Within ωB97M-V/SMD//B3LYP-D4, the second intermediate in the aqueous cleavage of the Si-H bond of SiH-H on an edge of a ten-atom cage cut from silicon and capped with H, as on a (100) face (a cluster model of silicon) by OH⁻ with N(CH3)4⁺ (3 further explicit waters, etchant at 1 mol/L, its parts already together, associative path; at this point: with the bond broken and a new group on the center) is found to have an intrinsic atomic orbital charge on the central Si of 0.73 e, an intrinsic atomic orbital charge on the leaving H of -0.49 e and a Si-O Wiberg bond order (new bond) of 0.78.
Within ωB97M-V/SMD//B3LYP-D4, the second intermediate in the aqueous cleavage of the Si-Ge bond of Si(OH)2-Ge on an edge of a ten-atom cage cut from silicon and capped with H, as on a (100) face, with Si elsewhere (a cluster model of SiGe) by OH⁻ (3 further explicit waters, etchant at 1 mol/L, associative path; at this point: with the bond broken and a new group on the center) is found to have an intrinsic atomic orbital charge on the central Si of 1.59 e and an intrinsic atomic orbital charge on the leaving Ge of -0.50 e.
Within ωB97M-V/SMD//B3LYP-D4, the intermediate in the aqueous cleavage of the Si-H bond of Si(CH3)3-H (a cluster model of hydrogen-rich SiC or SiCO) by water (3 further explicit waters, in pure water, direct path with no adduct; at this point: with the bond broken and a new group on the center) is found to have an intrinsic atomic orbital charge on the central Si of 1.58 e, an intrinsic atomic orbital charge on the leaving H of -0.79 e and a Si-O Wiberg bond order (new bond) of 0.57.
Within ωB97M-V/SMD//B3LYP-D4, the third intermediate in the aqueous cleavage of the Si-Si bond of SiF3-Si(SiH3)2GeH3 (a cluster model of SiGe) by F⁻ (3 further explicit waters, etchant at 1 mol/L, associative path; at this point: with the bond broken and a new group on the center) is found to have an intrinsic atomic orbital charge on the central Si of 2.08 e, an intrinsic atomic orbital charge on the leaving Si of -0.47 e and a Si-O Wiberg bond order (new bond) of 0.58.